Computed values

Formula & Method & Remark & Result \\
\hline
ZrAl$_{3}$ (001)/YPt$_{2}$ (100) interface & r2SCAN+rVV10 & - & ideal work of separation (W$_{sep}$) 4.04 J m⁻²; closest atomic contact across the interface 2.51 Å; Φ(ZrAl$_{3}$) − Φ(YPt$_{2}$) -0.29 eV \\
Zr$_{2}$Ga deposited on H-terminated diamond (001) & r²SCAN & - & energy per unit interface area 2.05 J m⁻² \\
Fm-3m Pd(111) on Pna21 BeSiN2(100) & r2SCAN+rVV10 & this method failed a lab check: work of separation & ideal work of separation (W$_{sep}$) 3.01 J m⁻² \\
PtSn$_{2}$ (111)/Y$_{2}$SiO$_{5}$ (11$\bar{1}$) interface & r2SCAN+rVV10 & this method failed a lab check: work of separation & ideal work of separation (W$_{sep}$) 0.85 J m⁻² \\
VFeSb (110) contacted by NiSb$_{2}$ (110) & r2SCAN+rVV10 with HSE06 band edges & this method failed a lab check: a barrier's change between two metals on one substrate & Schottky barrier height for electrons 0.63 eV; Schottky barrier height for holes 0.82 eV \\
Pm-3m VRh3(100) on F-43m VFeSb(100) & r2SCAN+rVV10 & - & closest atomic contact across the interface 2.38 Å; interfacial dipole 1.26 eV \\
Ca$_{5}$Si$_{3}$ deposited on Si (001), with interfacial N & r²SCAN & - & energy per unit interface area -0.24 J m⁻² \\
VPt$_{2}$ deposited on CdTe (110) & r2SCAN with HSE06 band edges & this method failed its lab check & Schottky barrier height for electrons -0.01 eV; Schottky barrier height for holes 1.25 eV \\
film of a-La$_{0.9}$Hf$_{0.1}$O$_{1.55}$ on SiGe & r2SCAN with hybrid band edges & a learned potential made the glass; this method failed its lab check & CBO (La$_{0.9}$Hf$_{0.1}$O$_{1.55}$ minus SiGe) 2.165 eV; VBO (barrier for holes from SiGe into La$_{0.9}$Hf$_{0.1}$O$_{1.55}$) 2.112 eV \\
Cu$_{3}$PSe$_{4}$ (110)/AlGaN$_{2}$ (010) [wurtzite (10-10)] interface & r2SCAN+rVV10 & - & ideal work of separation (W$_{sep}$) 0.88 J m⁻²; closest atomic contact across the interface 1.91 Å; interfacial dipole 0.22 eV \\
crystalline Ta$_{3}$ZrC$_{4}$ gate on a-HfO$_{2}$, with 7 interfacial O atoms per nm² & r2SCAN with HSE06 band edges & a learned potential made the glass; doubtful & Schottky barrier height for holes 4.042 eV \\
film of a-Ga$_{0.9}$In$_{0.1}$O$_{1.5}$ on 4H-SiC & r2SCAN with hybrid band edges & a learned potential made the glass & VBO (barrier for holes from 4H-SiC into Ga$_{0.9}$In$_{0.1}$O$_{1.5}$) 2.417 eV \\
vertical MoTeSe/PtTeS heterostructure of monolayers & HSE06 with r2SCAN's spin-orbit shift & - & theoretical band gap E$_{g}$ of PtTeS 1.230 eV; theoretical band gap E$_{g}$ of MoTeSe 1.592 eV \\
YSF (10$\bar{1}$0)/BiOI (001) interface & r2SCAN+rVV10 & - & ideal work of separation (W$_{sep}$) 0.17 J m⁻²; closest atomic contact across the interface 3.22 Å; interfacial dipole -0.15 eV \\
bilayer AlOCl & r2SCAN+rVV10 & this method failed a lab check: normal stiffness & normal stiffness 47.6 GPa/nm \\
P-6m2 ZrTe(11-20) on P63/mmc BN(0001) & r2SCAN+rVV10 & - & closest atomic contact across the interface 3.48 Å; interfacial dipole 0.30 eV \\